* *CH3CH(CH3)OH → *CH3C(CH3)OH + *H on Ru(0001) predosed with oxygen to 9.8 atoms nm⁻², 1.02 nm² cell: rev-vdW-DF2 (remark: this method missed its lab check on clean surfaces' barriers; the barrier may be too high, as the path starts above the reactants' lowest state; the barrier may be too low, as DFT didn't follow the whole path) activation barrier from the adsorbed reactant 1.60 eV, energy of the transition state relative to the gas-phase reactant 0.37 eV